First-principles data

When rhombohedral CaTaO3 (R3c, #161) is calculated with MACE-MPA-0 (machine-learned potential), the volume is 12.7 Å^3/atom.